Simulation summary

compound & case & theory & remark & result \\
\hline
beta-Ga$_2$O$_3$ & Ca–vacancy complex (CaGa–VO), mean bond lengths 1.84 Å to the 4 O neighbours of the Ga site and 1.91 Å to the 3 Ga neighbours of the O site, net magnetization 2 μB at charge +3 and 1 μB at charge +2 & DD-r2SCAN & such values missed their lab check & relaxation energy in charge state +3, from the equilibrium geometry of charge state +2 1.35 eV; Huang–Rhys factor in charge state +3, starting from the geometry of charge state +2 37; effective harmonic phonon energy of the q = +3 potential energy curve in the +3/+2 configuration coordinate diagram 32 meV; relaxation energy in charge state +2, from the equilibrium geometry of charge state +3 1.52 eV; Huang–Rhys factor in charge state +2, starting from the geometry of charge state +3 37; effective harmonic phonon energy of the q = +2 potential energy curve in the +3/+2 configuration coordinate diagram 37 meV \\
ClO⁻-mediated Ge–Ge bond oxidation of the Ge model cluster Ge(GeH$_3$)$_2$(OH)–GeH$_3$ in water & 3 additional explicit water molecules, 1 M etchant, single-step oxidation & ωB97M-V/SMD//B3LYP-D4 & this method missed its lab check; only the oxidant's O transfer was searched, and its Cl transfer may be much faster; ωB97M-V's barriers for Ge and SiGe are far above those from measured etch rates & effective activation Gibbs energy at 25 °C (maximum rise above the lowest preceding minimum, reactants included) 90.0 kJ mol⁻¹; log10 of the per-bond transition state theory rate in s⁻¹ at 25 °C in 1 M etchant -3.0; base-10 logarithm of the second-order rate constant per bond in L/(mol·s) from the Eyring equation at 25 °C and infinite dilution -3.0 \\
Sn replacing Cu at the coincidence-site interface joining the Al-terminated (001) face of θ-CuAl$_2$ to the (001) face of TiN & A = 0.72 nm² per solute, coincidence lattice of 1:4 surface meshes, azimuthal rotation 0°, TiN strained by 0.3% and 0.3% & RPBE & the same calculation in r2SCAN missed its lab check; an idealized interface, with no sites tried inside the TiN & Δ(2γ_int) per solute atom in the Rice-Wang model, solute on the TiN fracture surface (negative = embrittling) -0.23 eV \\
vacancy-compensated In-doped rocksalt ZnO (In on 12.5% and vacancies on 6.25% of all cation sites) & zero pressure, one Zn$_{39}$In$_6$O$_{48}$ SQS & HSE06 on r2SCAN+rVV10 geometries & not checked against measurements & ΔE$_{VBM}$ with respect to the wurtzite phase (aligned at anion sites) -0.02 eV; CBM relative to wurtzite CBM (aligned at the anions) 0.25 eV \\